DFT results

According to harmonic transition-state theory on RPBE//rev-vdW-DF2, H$_{2}$O* → OH* + H* on Mo(110) has a log10 of the forward rate constant in s⁻¹ (200 °C) of 8.1, a log10 of the forward rate constant in s⁻¹ (300 °C) of 8.8, a log10 of the forward rate constant in s⁻¹ (400 °C) of 9.3, a log10 of the backward rate constant in s⁻¹ (300 °C, per site at unit coverages) of -1.0 and a log10 of the reaction probability per collision from the gas (300 °C) of -4.1.
At the r2SCAN+rVV10 level, a 2-atom Au cluster on bare θ-TaN(0001), ending in Ta (lowest form found, unreacted with the surface) (remark: this method missed its lab check; the program warned about an electronic state; the slab's magnetism may be an artefact) shows a binding energy per atom against isolated adatoms (positive if bound) of -0.05 eV, an energy to detach one atom as an isolated adatom of -0.09 eV, an energy per atom relative to the bulk metal of -0.86 eV and a binding energy per atom against free atoms (positive if bound) of 4.68 eV.
According to LAK + Boltzmann transport with a constant mean free path, cubic Ir2 Lu1 [Fd$\bar{3}$m, no. 227] (crystal structure from r2SCAN) (remark: the same calculation in r2SCAN missed its lab check; the mean Hall coefficient's sign depends on the scattering that is assumed) has an ordinary weak-field Hall coefficient at 295 K (negative if electron-like) of 3.77 ×10⁻¹⁰ m³/C.
According to HSE06, interstitial O near the a-HfO$_{2}$/a-SiO$_{2}$ interface (2.2 Å into the amorphous SiO2 from interface 2, bonded to 1 O + 1 Si at charge 0, bonded to 1 Hf + 1 Si at charge -2) (remark: one site in one model; includes a wider rearrangement of the stack; not converged with the cell's size; this method missed its lab check; includes rebonding) has a mass-weighted displacement ΔQ between the charge states (0/-2) of 28.4 amu^½ Å.
At the PBEsol level, ZrP2 [Pnma] (r2SCAN structure, axes b < a < c) shows a ballistic conductance per area (across the (111) plane) of 0.141 ×10¹⁵ S/m².
According to HSE06, Au on Si's site in α-quartz SiO2 [P3221] (charge +1, spin 1, about C1 symmetry, nucleus: O with 2 Si at 1.60 to 1.63 Å, 4.17 Å from the atom with the most spin) has an isotropic ¹⁷O hyperfine coupling a of -0.38 MHz, an axial ¹⁷O hyperfine coupling b (A∥ = a + 2b) of -4.45 MHz, a quadrupole coupling eQVzz/h of ¹⁷O of -4.69 MHz, a field-gradient asymmetry η of 0.58, a net spin on the atom (in its Voronoi cell) of 0.048 electrons and a net s spin on the atom (in its PAW sphere) of 0.001 electrons.
According to r2SCAN+rVV10+SOC, Pd_Mo in free-standing monolayer 2H-MoS$_{2}$ (remark: its spin or shape changed in this method; such values missed their lab check) has a transition level above valence band (+1/0) of 0.28 eV, a transition level below conduction band (+1/0) of 1.45 eV, a transition level relative to the vacuum level (+1/0) of -5.85 eV, a transition level above valence band (0/-1) of 1.31 eV, a transition level below conduction band (0/-1) of 0.42 eV and a transition level relative to the vacuum level (0/-1) of -4.81 eV.
At the ωB97X-D3(BJ) level, gaseous Nb(OH)⁺ (quartet, cation of: hydroxoniobium) shows a harmonic wavenumber (mode 1 of 4 in ascending order) of 354 cm-1, a harmonic wavenumber (mode 2 of 4 in ascending order) of 368 cm-1, a harmonic wavenumber (mode 3 of 4 in ascending order) of 837 cm-1 and a harmonic wavenumber (mode 4 of 4 in ascending order) of 3824 cm-1.
According to DD-RSH-CAM, a Co interstitial in InN (indium(III) nitride) (remark: this charge state isn't settled) has a distance from the Co atom to its nearest neighbour, N (charge +2) of 2.06 Å.
According to RPBE//rev-vdW-DF2, loss of one H atom from adsorbed CH$_{3}$ to the surface, forming CH$_{2}$* and H*, on Si-terminated NiSi$_{2}$(111) (remark: not checked against measurements) has a reaction energy (each species adsorbed separately) of 1.15 eV.
According to r2SCAN-D4//ωB97X-D3(BJ), homolytic cleavage of the Ba–Br bond in gaseous BaBr (remark: not checked against measurements) has a bond dissociation energy at 0 K of 4.46 eV.
According to B2GP-PLYP-D3(BJ)//ωB97X-D3(BJ), gaseous In(OAc) (name: (acetato)indium) (remark: not checked against measurements) has a vertical ionization energy of 8.99 eV, an adiabatic ionization energy of 8.84 eV, a vertical electron affinity of 0.11 eV, an adiabatic electron affinity of 0.19 eV and an anion vertical detachment energy of 0.35 eV.